Calculated properties

Task: estimate the HSE06+D3 result for C2H6Zn (P21/c).
Answer: theoretical Eg 5.6 eV

Q: What does r²SCAN give for CdMg5S4Te2 (P3m1)?
A: The CBM effective mass is 0.27 mₑ.

Q: What does HSE12s give for ZrIr2Ni intermetallic (P4/mmm)?
A: The compression modulus is 261 GPa.

Q: What does BEEF-vdW give for La3Y2Si2O12 (C2/m) (remark: doubtful: it includes the strain energy of another functional's geometry)?
A: The mixing energy relative to Y5Si2O12 and La5Si2O12 in the C2/m structure is 0.250 meV per atom.

Q: What does PET-OMat-S (machine-learned potential) give for Fe3GaAl2 (P4/mmm) (remark: without LO-TO splitting)?
A: The ω_max(Γ) is 329 1/cm.

Task: estimate the GGA-PBEsol result for Sc4BiAs2Te (Cmmm).
Answer: cell volume per atom 23 Å³ per atom

Task: estimate the rev-vdW-DF2 result for Ta2MoN3 (tantalum molybdenum nitride) (R32) (-1% uniaxial strain along [0001]).
Answer: cell volume per atom 10 Å³ per atom

Q: What does PBEsol0 give for Sc4Se3O4 (Amm2)?
A: The cell volume per atom is 15 Å³ per atom.